Computed values

[r²SCAN+rVV10] ZrSb2 (P4/nmm, #129): ρ = 7.61 g/cm³, formation energy ΔE_cp relative to the most competing phases = 63 meV atom⁻¹, atomisation energy per atom = 4.46 eV/atom, electronic DOS g(E_F) = 0.39 per eV per atom
[r²SCAN+rVV10] Si2PF11 (Cm, #8): ρ = 2.29 g/cm³, formation energy ΔE_cp relative to the most competing phases = 13 meV atom⁻¹
[rVV10] SnAsTe (R-3m): ρ = 5.51 g/cm³, electronic DOS g(E_F) = 0.09 per eV per atom
[r2SCAN] MgWB4 (Cmmm, #65): ρ = 7.12 g/cm³, formation energy ΔE_cp relative to the most competing phases = 140 meV atom⁻¹, atomisation energy per atom = 5.91 eV/atom, electronic DOS g(E_F) = 0.09 per eV per atom
[r²SCAN+D4] BiSeCl (Pnma, #62): ρ = 5.75 g/cm³, formation energy ΔE_cp relative to the most competing phases = 18 meV atom⁻¹
[r2SCAN] Ta3NiH (P4_2/mmc, #131): ρ = 14.64 g/cm³, formation energy ΔE_cp relative to the most competing phases = 214 meV atom⁻¹, atomisation energy per atom = 6.20 eV/atom, electronic DOS g(E_F) = 0.94 per eV per atom
[r2SCAN] K2(NO3)(N3) (Amm2): ρ = 2.15 g/cm³, formation energy ΔE_cp relative to the most competing phases = 111 meV atom⁻¹, atomisation energy per atom = 3.89 eV/atom
[r2SCAN] Rb2ThF6 (P-62m): ρ = 5.50 g/cm³, formation energy ΔE_cp relative to the most competing phases = -25 meV atom⁻¹, atomisation energy per atom = 5.29 eV/atom
[r2SCAN] MnP-type PdSi: ρ = 7.56 g/cm³, formation energy ΔE_cp relative to the most competing phases = 2 meV atom⁻¹, atomisation energy per atom = 4.89 eV/atom, electronic DOS g(E_F) = 0.25 per eV per atom; vs measured: density = 7.69 g/cm³
[r2SCAN] YPt2Si2 (P4/nmm): ρ = 10.38 g/cm³, formation energy ΔE_cp relative to the most competing phases = -63 meV atom⁻¹, atomisation energy per atom = 6.12 eV/atom, electronic DOS g(E_F) = 0.43 per eV per atom
[r²SCAN+rVV10] CrSe (P42/mmc): ρ = 4.63 g/cm³, formation energy ΔE_cp relative to the most competing phases = 188 meV atom⁻¹, atomisation energy per atom = 3.76 eV/atom; vs measured: CrSe (P63/mmc): density = 6.1 g/cm³
[r2SCAN] KAlSi2O6 (P1, #1): ρ = 2.37 g/cm³, formation energy ΔE_cp relative to the most competing phases = 45 meV atom⁻¹, atomisation energy per atom = 6.08 eV/atom; vs measured: KAlSi2O6 (leucite, I41/a): density = 2.45 g/cm³ (specific gravity of mineral), cohesive energy = 5.7718 eV per atom (atomization enthalpy at 298 K, thermochemical enthalpies)
[r2SCAN] Ir5Zn2GaB2 (P4/mbm, #127): ρ = 15.52 g/cm³, formation energy ΔE_cp relative to the most competing phases = 21 meV atom⁻¹, atomisation energy per atom = 5.70 eV/atom, electronic DOS g(E_F) = 0.22 per eV per atom
[r2SCAN] Ni2BeGe2 (P-3m1): ρ = 7.26 g/cm³, atomisation energy per atom = 4.38 eV/atom, electronic DOS g(E_F) = 0.223 per eV per atom
[r²SCAN+rVV10] LiSr2CoH6 (Fm-3m, #225): ρ = 3.93 g/cm³, formation energy ΔE_cp relative to the most competing phases = 1 meV atom⁻¹, atomisation energy per atom = 3.03 eV/atom
[r²SCAN+rVV10] CaMg5TlF (P4/nmm): ρ = 3.70 g/cm³, formation energy ΔE_cp relative to the most competing phases = 23 meV atom⁻¹, atomisation energy per atom = 2.69 eV/atom, electronic DOS g(E_F) = 0.24 per eV per atom